First-principles data

RPBE//r2SCAN+rVV10 predicts that the etch step (*N)2(*NH)Ge(NH2) + HCl(g) → (*N)2(*NH)GeCl + NH3(g) (HCl replacing NH2; Ge in place of the reacting Si atom) on β-Si$_{3}$N$_{4}$(0001) with a mixed termination of 6.0 NH$_{2}$ nm⁻² and 6.0 NH nm⁻² (1.50 nm² slab model) (remark: r2SCAN+rVV10 missed its lab check on barriers; a higher saddle may lie on the way; a proton is already shared or passed in the adsorbed state; the saddle covers only a later part of the step) has an activation barrier (from the start of the path) of 1.30 eV and an overall barrier (largest rise from any state to a later one, desorption included) of 1.30 eV.
r2SCAN+rVV10 gives the etch step CH3F(g) → CH3 (on 1 Ni) + F (on 1 Ni) (CH3F breaking its C-F bond) on pristine NiO(100) surface (A = 1.38 nm² per surface cell) (remark: not checked against measurements; no Hubbard U) an activation barrier (from the adsorbed state) of 1.98 eV, a transition-state energy (relative to the separated reactants) of 1.49 eV, a reverse barrier of 1.02 eV and an overall barrier (largest rise from any state to a later one) of 1.98 eV.
RPBE//r2SCAN+rVV10 predicts that the reaction Ge2H6(g) → Ge2H5* + H* (dissociative adsorption) at the two atoms of one dimer (bare Ge and bare Ge) on bare silicon (001) wafer surface, 2×1 reconstructed (lateral cell area of 2.36 nm²) (remark: r2SCAN+rVV10 missed its lab check on barriers; a barrierless path may exist) has an activation barrier (from the adsorbed state) of 0.68 eV.
r2SCAN+rVV10 gives the reaction InMe3 → InMe2* + Me* (dissociative adsorption) on bare m-HfO$_{2}$(-111) (lateral cell size 1.31 nm²) (remark: this method missed its lab check on barriers; the saddle may be that of another motion) an activation barrier (from the adsorbed state) of 0.29 eV, a transition-state energy (relative to the separated reactants) of -1.30 eV and a reverse barrier of 0.10 eV.
HSE06-D3(BJ)//r2SCAN+rVV10 predicts that the reaction Si2H6(g) → SiH3* + SiH3* (dissociative adsorption; SiH3 goes to the Sb atom and SiH3 to the Al atom) at two bonded surface atoms (bare Al and bare Sb) on unpassivated clean AlSb(110) surface (lateral cell area of 1.61 nm²) (remark: r2SCAN+rVV10 missed its lab check on barriers) has an activation barrier (from the adsorbed state) of 1.44 eV, a transition-state energy (relative to the separated reactants) of 0.52 eV, a reverse barrier of 1.69 eV and an overall barrier (largest rise from any state to a later one) of 1.44 eV.
r2SCAN+rVV10 predicts that the reaction AsH2C(CH3)3(g) + CH3* → AsHC(CH3)3* + CH4(g) (exchange with a surface group; the molecule's H atom bonds to the surface group's C atom, and the rest of the molecule stays on the surface) at a surface Ga atom on otherwise clean GaAs(001)-c(4×4)α (a neighbouring As bears H, the dimer is the middle one of its block, 1.28 nm² cell) (remark: not checked against measurements) has an activation barrier (from the adsorbed state) of 1.54 eV, a transition-state energy (relative to the separated reactants) of 0.59 eV and a reverse barrier (from the adsorbed products) of 0.94 eV.
r2SCAN+rVV10 gives the reaction H2Se(g) → SeH* + H* (dissociative adsorption) at neighbouring atoms of two dimers in one row (bare Si and bare Si) on hydrogen-passivated (2×1) reconstruction of the silicon (001) surface, outside the reaction site (lateral cell area of 2.36 nm²) (remark: this method missed its lab check on barriers; no saddle was found; the barrier from the intact adsorbed state is unknown) an activation barrier (from the start of the path) of 0.00 eV.
RPBE//r2SCAN+rVV10 gives the reaction SbH3(g) → SbH2* + H* (dissociative adsorption; SbH2 goes to the In atom and H to the As atom) at two bonded surface atoms (bare In and bare As) on unpassivated clean InAs(110) surface (lateral cell area of 1.57 nm²) (remark: r2SCAN+rVV10 missed its lab check on barriers) an activation barrier (from the adsorbed state) of 0.98 eV, a transition-state energy (relative to the separated reactants) of 0.95 eV and a reverse barrier of 0.91 eV.
HSE06-D3(BJ)//r2SCAN+rVV10 gives the etch step (*O)SiF3 + HF(g) + HF(g) → *OH + HF(g) + SiF4(g) (HF breaking the last Si-O back bond, with a second HF as the proton's relay; once the site has reacted with 2 HF) on amorphous SiO$_{2}$ with a surface concentration of 1.4 free –OH sites/nm² (reacting Si initially has nearest neighbors F at 1.56, 1.57 and 1.58 Å and O at 1.59 Å and loses its bond to the one at 1.59 Å, 1.45 nm² cell) (remark: r2SCAN+rVV10 missed its lab check on barriers; a higher saddle may lie on the way; one patch of a glass that a learned potential made; one site of one small amorphous model; the surface is metastable, as it has a lower form) an activation barrier (from the adsorbed state) of 1.15 eV, a transition-state energy (relative to the separated reactants) of 0.02 eV, a reverse barrier (from the adsorbed products) of 0.78 eV and an overall barrier (largest rise from any state to a later one, desorption included) of 1.24 eV.
rev-vdW-DF2//r2SCAN+rVV10 predicts that the reaction O-AlMeCl* + H2O → O-AlCl(OH)* + CH4 (co-reactant's ligand exchange; following O-H* + AlMe2Cl → O-AlMeCl* + CH4; the grafted Al is bonded to one O and one OH of the surface) on amorphous InGaZnO4 with 6.9 OH per nm² (1.16 nm² cell) (remark: r2SCAN+rVV10 missed its lab check on barriers; a higher saddle may lie on the way; one patch of a glass that a learned potential made; other bonds change too; the barrier may be largely the molecule's release from another site) has an activation barrier (largest rise from a minimum to a saddle) of 1.25 eV, a transition-state energy (relative to the separated reactants) of 0.46 eV and a reverse barrier (largest rise from a minimum to a saddle) of 1.99 eV.
r2SCAN+rVV10 predicts that the reaction WCl5 → WCl4* + Cl* (dissociative adsorption) on bare W(110) facet (lateral cell area of 1.13 nm²) (remark: this method missed its lab check on barriers; a barrierless path may exist; a lower path may exist) has an activation barrier (from the adsorbed state) of 0.31 eV, a transition-state energy (relative to the separated reactants) of -5.83 eV and a reverse barrier of 0.62 eV.
rev-vdW-DF2//r2SCAN+rVV10 predicts that the reaction SiH3* → SiH2* + H* (decomposition of an adsorbed fragment; the group's H moves to a surface Ga atom that is two bonds from its site, and its Si atom bonds to a surface Sb atom that is bonded to its site) at two bonded surface atoms (Ga-SiH3 and Sb-H) on otherwise adsorbate-free GaSb(110) surface (lateral cell area of 1.58 nm²) (remark: r2SCAN+rVV10 missed its lab check on barriers) has an activation barrier of 1.30 eV and a reverse barrier of 0.54 eV.
rev-vdW-DF2 on r2SCAN+rVV10 geometries predicts that the reaction Si-O + NH3 → Si-NH2 + H-O of one molecule with one Si-O bond in non-crystalline ZrSiO$_{4}$ (at one 1.67 Å bond chosen for a low-energy saddle point, where the Si under attack has 4 O neighbours and the leaving O has 1 Si and 2 Zr, its other bonds lying at 98° and 105° to this one) (remark: barely checked against measurements; a learned potential made the glass; other bonds change too; probably about 0.2 eV too low, to judge by coupled cluster on molecules; the search is unsure in glasses with a metal; includes the molecule's move from another atom, where it may react more easily; a higher saddle may lie on the way) has an activation barrier (from the molecule's lowest state beside the bond) of 1.28 eV.
HSE06-D3(BJ)//r2SCAN+rVV10 with a ωB97M-V cluster correction predicts that the etch step (*C)SiF3 + HF(g) + H2O(g) → *CH + H2O(g) + SiF4(g) (HF breaking the last Si-C back bond, with H2O as the proton's relay; once the site has reacted with 2 HF) on 4H-SiC(0001) with a single hydrogen atom chemisorbed on each first-layer Si atom (0.98 nm² slab model) (remark: r2SCAN+rVV10 missed its lab check on barriers; a barrierless path may exist; a higher saddle may lie on the way; a lower path may exist; on the hexagonally stacked one of this polytype's two terraces; the saddle covers only a later part of the step) has an activation barrier (from the adsorbed state) of 1.52 eV and a transition-state energy (relative to the separated reactants) of 0.85 eV.
r2SCAN+rVV10 gives the etch step HCl(g) → Cl (on 2 La) + H (on 1 OH) (HCl splitting its H-Cl bond, starting over La and O) on hydroxylated hexagonal La2O3(0001), with 10.0 OH per nm² (1.20 nm² cell) (remark: not checked against measurements; no saddle was found; the surface has many forms, and lower ones may exist; the surface is metastable, as it has a lower form) an activation barrier (from the start of the path) of 0.00 eV.
RPBE//r2SCAN+rVV10 predicts that the reaction Cl(g) + H* → HCl(g) (abstraction by a radical) at a surface C atom on diamond(111) covered with H (lateral cell area of 0.88 nm²) (remark: r2SCAN+rVV10 missed its lab check on barriers; no saddle was found) has an activation barrier (from the adsorbed state) of 0.80 eV.
r2SCAN+rVV10 gives the reaction Si-O + CH3OH → Si-OCH3 + H-O of one molecule with one Si-O bond in non-crystalline HfSiO$_{4}$ (at one 1.62 Å bond chosen for a low-energy saddle point, where the Si under attack has 4 O neighbours and the leaving O has 1 Si and 2 Hf, its other bonds lying at 93° and 171° to this one) (remark: barely checked against measurements; a learned potential made the glass; other bonds change too; probably about 0.2 eV too low, to judge by coupled cluster on molecules; the search is unsure in glasses with a metal; the highest of 2 saddles; includes the molecule's move from another atom, where it may react more easily; the attacked bond doesn't fully break; a higher saddle may lie on the way) an activation barrier (from the molecule's lowest state beside the bond) of 1.33 eV.
HSE06-D3(BJ)//r2SCAN+rVV10 with a ωB97M-V cluster correction predicts that the etch step (*Ge)GeH2(OH) + HF(g) + H2O(g) → *GeH + GeH2F(OH)(g) + H2O(g) (HF breaking the last Ge-Ge back bond, with H2O as the proton's relay) on (111)-oriented germanium in which every top surface atom carries one H atom (1.25 nm² slab model) (remark: r2SCAN+rVV10 missed its lab check on barriers) has an activation barrier (from the adsorbed state) of 1.69 eV, a transition-state energy (relative to the separated reactants) of 0.76 eV, a reverse barrier (from the adsorbed products) of 1.37 eV and an overall barrier (largest rise from any state to a later one, desorption included) of 1.69 eV.
r2SCAN+rVV10 predicts that the reaction AlCl3(g) + H* → AlCl2* + HCl(g) (exchange with a surface group; the molecule's Cl atom bonds to the surface group's H atom, and the rest of the molecule stays on the surface) at a surface N adatom on H-covered InN(0001)-2×2 with N adatoms (1.30 nm² cell) (remark: not checked against measurements; a lower path may exist; the saddle may be that of another motion) has an activation barrier (from the adsorbed state) of 3.19 eV, a transition-state energy (relative to the separated reactants) of -0.11 eV, a reverse barrier (from the adsorbed products) of 0.13 eV and an overall barrier (largest rise from any state to a later one, desorption included) of 3.52 eV.
r2SCAN+rVV10 gives the reaction Si-O + CH3OH → Si-OCH3 + H-O of one molecule with one Si-O bond in P-doped amorphous SiO2 (PSG) with eight Si atoms for every P atom (simulation cell Si$_{32}$P$_{4}$O$_{74}$) (for the bond with the lowest-energy transition state found) (remark: barely checked against measurements; the glass is a bond-switching model; probably about 0.2 eV too low, to judge by coupled cluster on molecules) an activation barrier (from the molecule's lowest state beside the bond) of 0.74 eV.
rev-vdW-DF2//r2SCAN+rVV10 gives the ligand transfer Cl* + Hacac → acac* + HCl, which hands acac to the added Co atom (originally bonded to 4 Cl) on CoCl$_{2}$(10-14) with one added CoCl$_{2}$ unit (A = 1.49 nm² per surface cell) (remark: r2SCAN+rVV10 missed its lab check on barriers; a higher saddle may lie on the way) an activation barrier (from the adsorbed state) of 0.83 eV, a transition-state energy (relative to the separated reactants) of -0.47 eV, a reverse barrier (from the adsorbed products) of 0.35 eV and an overall barrier (largest rise from any state to a later one, desorption included) of 0.83 eV.
RPBE//r2SCAN+rVV10 gives the ligand transfer O* + SiF4 → O-SiF3* + F*, which hands F to a top In atom (originally bonded to 5 O) on bare bixbyite In2O3(111) (1.78 nm² cell) (remark: not checked against measurements; a higher saddle may lie on the way; the ligand ends on another atom; the saddle covers only a later part of the step) an activation barrier (from the adsorbed state) of 0.29 eV and a transition-state energy (relative to the separated reactants) of 0.28 eV.
PBE0-D3(BJ) on r2SCAN+rVV10 geometries predicts that the reaction Ge-Se + HF → Ge-F + H-Se of one molecule with one Ge-Se bond in non-crystalline GeSe (single representative bond, d(Ge–Se) = 2.37 Å, ∠Ge–Se–Ge = 107°, attacked Ge bonded to 2 Se + 2 Ge, leaving Se to 2 Ge) (remark: barely checked against measurements; a learned potential made the glass; other bonds change too; probably about 0.2 eV too low, to judge by coupled cluster on molecules) has an activation barrier (from the molecule's lowest state beside the bond) of 0.92 eV.
RPBE//r2SCAN+rVV10 predicts that the reaction O-Al(iBu)2* + H2O → O-Al(iBu)(OH)* + isobutane (co-reactant's ligand exchange; following O-H* + Al(iBu)3 → O-Al(iBu)2* + isobutane; the grafted Al is bonded to one O and one OH of the surface) on hydroxylated α-Al2O3(0001), with 15.3 bridging OH per nm² (1.37 nm² cell) (remark: r2SCAN+rVV10 missed its lab check on barriers) has an activation barrier (from the adsorbed state) of 0.75 eV, a transition-state energy (relative to the separated reactants) of 0.51 eV and a reverse barrier (from the adsorbed products) of 2.43 eV.